Computed values

| formula | space group | theory | average volume per atom [Å³/atom] |
|---|---|---|---|
| cobalt vanadium oxide (CoVO4) | #63 | r2SCAN+rVV10 | 10.4 |
| Mn4Ru4Rh4Si3Ge | #215 | PBEsol | 12.8 |